DFT results

| Compound | Symmetry | System | Theory | Remark | Work function Φ [eV] | expt. |
|---|---|---|---|---|---|---|
| SrZnGa2 | Cmcm | (010) surface, 10.6 Å film | BEEF-vdW | - | 2.92 | - |
| YZn3 (001) surface | Pnma, No. 62 | 5.0 Å thin film | PBEsol | - | 3.31 | - |
| Li2ZnSi (110) surface | F-43m, No. 216 | 6.3 Å thin film | r2SCAN | - | 3.07 | - |
| CaNi2In2 (010) surface | C2/m, No. 12 | 11.9 Å thin film | HSE12s | - | 3.64 | - |
| PtInF6 | C2/m, No. 12 | atomically thin sheet, 1 layer thick | MVS | - | 6.31 | - |
| Pd4Au2Cu5 (100) surface | C2/m, No. 12 | 12.8 Å thin film | r2SCAN | - | 4.69 | - |
| Fe4PtNi | - | (110) film, about 8 Å thick (on the ordered crystal's own axes), with Cu for the outermost Fe | PBEsol | - | 4.98 | - |
| ScZrPtPd | - | (110)-oriented slab, thickness ≈ 9 Å, Cu substituted for the outermost Pd | LDA | - | 3.23 | - |
| NbCo6Al5 (010) surface | Cmmm, No. 65 | 18.3 Å thin film | PBEsol | - | 4.96 | - |
| Au3Ag4 (010) surface | Immm, No. 71 | 4.1 Å thin film | PBEsol | doubtful | 4.84 | - |
| LaNiAgSi2 | P4/nmm | (100) surface, 8.3 Å film | HSE06 | - | 3.92 | - |
| ZrAuIn | P63mc | (11-20) surface, 6.9 Å film | HISS | - | 4.56 | - |
| Ca3CuN2O (110) surface | P4/mmm, No. 123 | 4.9 Å thin film | BEEF-vdW | - | 3.48 | - |
| FePt2 | - | (10-10)-oriented slab, thickness ≈ 13 Å, Ru substituted for the outermost Fe | LDA | - | 5.70 | - |
| ZrGaSe (100) surface | P4/nmm, No. 129 | 7.3 Å thin film | r2SCAN | - | 4.41 | - |
| InSn3 | - | (0001)-oriented slab, film thickness ~11 Å | PBEsol | - | 4.13 | - |
| U2Co2In (100) surface | P4/mbm, No. 127 | 14.6 Å thin film | PBEsol | - | 3.35 | - |
| HfN (10-10) surface | P63/mmc, No. 194 | 5.4 Å thin film | r2SCAN | - | 3.98 | HfN (Fm-3m): work function 3.7 eV |
| CaCu4Zn4 (101) surface | I4/m, No. 87 | 7.6 Å thin film | LDA | - | 4.25 | - |
| Ba4PtAg2 | C2/m | (110) surface, 4.5 Å film | r2SCAN | - | 2.32 | - |
| VRu2Zn (110) surface | Fm-3m, No. 225 | 4.2 Å thin film | HSE06 | doubtful | 4.77 | - |
| LaPtGa2 | Cmcm | (100) surface, 8.7 Å film | r2SCAN | - | 3.58 | - |
| Hf2CuGe2 (010) surface | C2/m, No. 12 | 5.7 Å thin film | HSE06 | - | 4.23 | - |
| IrPt8 | I4/mmm | (001) surface, 3.9 Å film | optPBE-vdW | - | 5.92 | - |
| Mo2CoB2 (100) surface | Immm, No. 71 | 11.0 Å thin film | PBEsol | - | 4.53 | - |
| MgTi4N5 (010) surface | Immm, No. 71 | 8.4 Å thin film | r2SCAN+rVV10 | - | 2.79 | - |
| TbTi2Ga4 (101) surface | I4/mmm, No. 139 | 4.2 Å thin film | PBEsol | - | 4.45 | - |
| MoNi2Al | P4/mmm | (110) surface, 7.6 Å film | PBEsol | - | 4.60 | - |
| RuPt2Ni2Al5 (110) surface | P4mm, No. 99 | 6.4 Å thin film | r2SCAN | - | 4.82 | - |
| Cu7GaSi2 (100) surface | I4/mmm, No. 139 | 4.0 Å thin film | HSE06 | doubtful | 4.53 | - |
| Au3GaSn (010) surface | P21/m, No. 11 | 8.4 Å thin film | r2SCAN | - | 4.66 | - |
| VAgAl2 (110) surface | P4/mmm, No. 123 | 9.7 Å thin film | vdW-DF-C09 | - | 4.22 | - |